Compound & Case & Method & Remark & Activation energy from the adsorbed state [eV] & TS energy relative to isolated reactants [eV] & ΔE‡_rev (adsorbed products → TS) [eV] \\
\hline
noncrystalline SiO2 with a mixed termination of Me3SiO (2.1 per nm²) and OH (2.1 per nm²) & etch step (*O)3Si(OSi(CH3)3) + HF(g) + H2O(g) → (*O)2SiF(OSi(CH3)3) + *OH + H2O(g) (HF breaking the Si-O back bond, with H2O as the proton's relay), initial coordination shell of the reacting Si: 4 O at 1.59, 1.61, 1.65 and 1.65 Å, scissile bond 1.61 Å, supercell area 1.45 nm² & HSE06-D3(BJ)//r2SCAN+rVV10 & r2SCAN+rVV10 missed its lab check on barriers; one patch of a glass that a learned potential made; one site of one small amorphous model; the saddle covers only part of the step & 1.09 & 0.03 & 0.54 \\